Simulation summary

| Compound | Space group | Functional | Result |
|---|---|---|---|
| monoclinic K₂Pt(CN)₄I₂ | P2₁/c | r²SCAN shifted to the HSE06 gap | refractive index at 589 nm (at 3° from c) 1.81; refractive index at 589 nm (nearly perpendicular to the bc plane) 1.89; refractive index at 589 nm (along b) 2.42 |
| tetragonal Bi₂Cu₂PuO₄S₂ | I4/mmm | r2SCAN | sizes of spin moments (with spin-orbit coupling, Pu) 3.63 μB; net spin moment (with spin-orbit coupling) 3.88 μB per formula unit |